{"compound": "Si(100)-(2×1) with two H atoms per dimer, one at each end", "system": "O atom (in C5H3F6O2; bonded to C, and to Si of the surface; accepting an H bond from O) of reacted hexafluoroacetylacetone (enol) (turned into C5H3F6O2 (with H from the slab, on Si)), adsorbed at a surface density of 0.85 × 10¹⁴ per cm²", "method": "PBEsol ΔSCF on r²SCAN+rVV10 geometries", "remark": "not checked against measurements; other products may be lower", "core-level O 1s binding-energy shift (relative to O bonded to C in gaseous Hhfac) [eV]": -1.87}
{"compound": "Si0.5Ge0.5(100)-(2×1) with the dangling bond of every dimer atom saturated by one H", "system": "O atom (in C4H12HfO4; bonded to C and Hf, and to Si of the surface) of reacted Hf(OMe)4 (inserted into a surface Ge-Si bond), adsorbed at a surface density of 0.82 × 10¹⁴ per cm²", "method": "r²SCAN ΔSCF on r²SCAN+rVV10 geometries", "remark": "not checked against measurements; one random arrangement of the alloy; other products may be lower", "O 1s binding energy shift relative to O bonded to C and Hf in gas-phase Hf(OMe)4 [eV]": 0.79, "initial-state part of the O 1s shift (relative to O bonded to C and Hf in gaseous Hf(OMe)4) [eV]": 2.44, "final-state (screening) part of the O 1s shift (relative to O bonded to C and Hf in gaseous Hf(OMe)4) [eV]": -1.65}